r²SCAN gives NaFeNb$_{2}$O$_{6}$ (P4/mmm) (at 10 GPa) (remark: doubtful: the cells may be in different spin or electronic states, so their differences needn't come from the stated change) a net spin moment of 0.32 Bohr magnetons per atom.